Calculated properties

hexagonal Al1 In1 O3 in P6₃/mmc / GGA-PBE / bulk modulus B_0: 182 GPa
orthorhombic C4 Sc3 Si1 in Immm / r2SCAN meta-GGA / bulk modulus B_0: 189 GPa
CsCl-type ScRh / r2SCAN meta-GGA / bulk modulus B_0: 151 GPa
monoclinic Al2 O5 Si1 in C2/c / r2SCAN meta-GGA / bulk modulus B_0: 256 GPa; vs experiment: Al2 O5 Si1 (sillimanite, Pnma): bulk modulus 171 GPa (300 K)
ZrCo3B2 in P6/mmm / r2SCAN meta-GGA / bulk modulus B_0: 263 GPa
monoclinic Fe1 Ni1 Si2 in P2₁ / r2SCAN meta-GGA / bulk modulus B_0: 204 GPa
tetragonal B2 Ru2 Zn1 in I4₁/amd / r2SCAN meta-GGA / bulk modulus B_0: 213 GPa
Na2AuBi in F-43m / r2SCAN meta-GGA / bulk modulus B_0: 32 GPa
chalcopyrite copper aluminum disulfide / GGA-PBE / bulk modulus B_0: 80 GPa; vs experiment: bulk modulus 94 GPa (chalcopyrite)
CaBe2Ge2-type SrPt₂As₂ / r2SCAN meta-GGA / bulk modulus B_0: 111 GPa
hexagonal Ba1 Hg1 Zn1 in P6₃/mmc, no spin / r2SCAN meta-GGA / bulk modulus B_0: 34 GPa
triclinic potassium tetratungstate in P-1 / r2SCAN+rVV10 / bulk modulus B_0: 68 GPa